{"compound": "barium manganese silicide (BaMnSi)", "space_group": "P4/nmm", "method": "r2SCAN", "crystal density [g/cm3]": 4.65, "atomisation energy per atom [eV per atom]": 3.73, "total DOS at the Fermi energy [per eV per atom]": 0.135}